DFT results

| Crystal | Case | Method | Remark | Nearest-neighbour distance from the molecule's P to surface H [Å] |
|---|---|---|---|---|
| (2×1)-reconstructed Si0.5Ge0.5(100) with each dimer atom capped by one H | PH3 adsorbed, 1.22 nm² cell | r²SCAN+rVV10 | one random arrangement of the alloy | 2.93 |